When HfNi4P2 [P42/mnm, No. 136] is calculated with hybrid DFT (HSE06), the calculated band gap is 0.00 eV.

When Ti_W (next to 6 V and 2 W) in V3W5 [Im-3m, No. 229] (substituted fraction x = 1/20) is calculated with DFT (r2SCAN), the substitution energy is 0.31 eV.

We ran DFT (LDA) on MgCd2STe2(11-20) [P3m1, No. 156] (6.6 Å thick) and found that its electron affinity is 3.95 eV.

We ran DFT (PBEsol) on Cs2RuO2Cl4 [I4/mmm] and found that its volume is 28.3 Å³/atom.

We ran DFT (PBEsol) on the (100) surface of PuOF [P4/nmm] (7.8 Å film) (remark: doubtful) and found that its density of states within about 0.2 eV of the Fermi level is 1.561 states/eV per atom and its spin polarisation near the Fermi level is 100 %.

We ran r2SCAN+D3(BJ) on a free-standing 2D crystal of Sb2SSeTe [C2/m, No. 12] (1-layer) and found that its calculated band gap is 0.65 eV.

We ran DFT (LDA) on TaWAl6 [Cmmm, No. 65] and found that its density of states within about 0.4 eV of the Fermi level is 0.393 states/eV per atom.

When MAX-phase Zr2GaC is calculated with SevenNet-0 (machine-learned potential) (remark: without LO-TO splitting), the highest zone-center phonon is 494 cm-1.

When a sheet of MnBr2 [P63mc] (3 layers) is calculated with EV93, the magnetic moment is 1.67 μB/atom.

When Zr_Ca in BaCaMg [C2/m, No. 12] (substituted fraction x = 1/12) is calculated with r2SCAN+D3(BJ)+SOC (remark: doubtful: it includes the strain energy of another functional's geometry), the substitution energy is 1.68 eV.

We ran MACE-MPA-0 (machine-learned potential) on O_i× in Sc4Ru3Si [P4/mmm, No. 123] (32-atom supercell, referenced to the pure elements) and found that its formation energy is -2.82 eV.

When Sr2TeBr2 [P-3m1, No. 164] is calculated with DFT (r2SCAN), the volume is 36.9 Å³/atom.

When Ga_Sn (site 1 of 2) in Sn2PtS3Se3 [P3m1, No. 156] (x_Ga = 12.5%) is calculated with r2SCAN+D3(BJ), the lattice constant a is 3.703 Å, the lattice constant c is 16.84 Å, the mean distance from the doped site to its 6 nearest neighbours is 2.548 Å and the change in volume per atom is -3.443 %.

When Zn_Si in AlB2-type YSi2 (substituted fraction x = 1/16) is calculated with rVV10, the density of states within about 0.4 eV of the Fermi level is 0.490 states/eV per atom.

We ran hybrid DFT (HSE06) on the (10-10) surface of Ag5Al [P-62m] (12.8 Å film) (remark: doubtful: it includes the strain energy of another functional's geometry) and found that its surface energy is 0.90 J/m2.

When ordered Hg0.5Zn0.5S [Pmc21, No. 26] is calculated with hybrid DFT (HSE06), the volume is 22.8 Å³/atom.

We ran DFT (LDA) on Pd2In3Pb [Fmm2] and found that its density of states within about 0.4 eV of the Fermi level is 0.405 states/eV per atom and its energy of mixing from PdIn2 and PdPb2 in the I4/mcm structure is 6.805 meV/atom.

When a neutral Co-on-Ni antisite (next to 8 Al, 2 Co and 4 Rh) in Rh3CoNi3Al7 [P1] (28-atom cell) is calculated with DFT (r2SCAN), the mean outward shift of the defect site's first shell of neighbours is -0.010 Å and the largest shift of a host atom is 0.026 Å.

We ran DFT (r2SCAN) on Hf2TiRu [P4/mmm] and found that its lattice constant a is 3.213 Å, its lattice constant c is 7.075 Å, its density is 11.50 g/cm³, its mean distance to the nearest neighbour is 2.833 Å and its mean distance from Ru to its 8 nearest neighbours is 2.784 Å.

When LiUN2 [I41/amd] is calculated with SOGGA, the density of states within about 0.4 eV of the Fermi level is 0.912 states/eV per atom, the spin polarisation near the Fermi level is 65.60 % and the largest spin moment on one atom is 1.012 μB.

We ran r2SCAN+D3(BJ) on Cl_S (3-fold site) in Chevrel-phase Mo3S4 (substituted fraction x = 1/16) and found that its calculated widest gap near the Fermi level is 0.545 eV and its calculated gap between filled and empty levels is 0.000 eV. In experiments on undoped Mo3S4 (Mo6PbS8 type, R-3), the band gap is 0 eV (a metal, no gap).

We ran optB88-vdW on Si_Al in D0c Pt3Al (substituted fraction x = 1/8) (remark: doubtful: it includes the strain energy of another functional's geometry) and found that its substitution energy is 1.16 eV.

When In2SnTeO8 [Cmmm, No. 65] is calculated with HSE12s+SOC, the calculated band gap is 3.00 eV.

We ran r2SCAN+rVV10 on ordered PbSe0.4Te0.6(11-20) [R-3m, No. 166] (6.7 Å thick) and found that its ionization potential is 4.55 eV.